Calculated properties

| Formula | Symmetry | Theory | Remark | E$_f$ [eV/atom] |
|---|---|---|---|---|
| Ru4PtAl5 | P4/mmm | GGA-PBEsol | - | -0.74 |
| ordered Rb$_{0.8}$Na$_{0.2}$H | #166 | PET-MAD-S 1.6+D3(BJ) (machine-learned potential) | - | -0.24 |
| Sr$_3$BN$_3$ | #123 | WC | - | -1.03 |
| Sr$_2$ZnSi | #38 | r²SCAN | - | -0.37 |
| B$_2$NP | #115 | mBEEF | - | -0.42 |
| Rh$_3$Cu$_6$InSn$_2$ | #12 | vdW-DF-cx | doubtful: it includes the strain energy of another functional's geometry | -0.18 |
| CaLaPdCu | #216 | r²SCAN-L | - | -0.43 |
| ordered Sc$_{0.8}$Ga$_{0.2}$N | #87 | r²SCAN | - | -1.75 |
| Cu$_3$Al$_3$SiSe$_8$ | #81 | HSE | - | -0.75 |
| AsClHg3I2 | #6 | PET-MAD-S 1.6 (machine-learned potential) | - | -0.43 |
| Hf$_2$NSe | #194 | r²SCAN | - | -1.46 |
| MgCuTe2 | Amm2 | DFT-LDA | - | -0.30 |
| MgPt6Zn | Fm-3m | SG4 | - | -0.43 |
| IrPt2Ni | Pmmm | PET-OMat-S (machine-learned potential) | - | 0.01 |
| Ti$_3$NbPd$_8$ | #71 | WC | doubtful: it includes the strain energy of another functional's geometry | -0.59 |
| PdNi2In | P4/mmm | HSE | doubtful: it relaxed to a cell whose proportions differ from the given one's by over 8% | -0.34 |
| KRhS2 | P-3m1 | WC | - | -0.82 |
| Au$_2$CaSiSe$_2$Te$_2$ | #5 | SCAN | doubtful: it includes the strain energy of another functional's geometry | -0.56 |
| Sc$_3$AgAl$_3$Ge$_2$ | #189 | GGA-PBEsol | - | -0.62 |
| Zr$_4$PdAu | #65 | HSE | - | -0.51 |
| TiSn$_2$Se$_6$ | #12 | MACE-MPA-0 (machine-learned potential) | doubtful: it includes the strain energy of another functional's geometry | -0.57 |
| ordered Al$_{1.5}$Ga$_{0.5}$PBi | #5 | HSE | - | -0.30 |
| Sr$_8$RuPt$_3$ | #221 | TM | - | -0.16 |
| K2RbLaI6 | R3 | r²SCAN | - | -1.87 |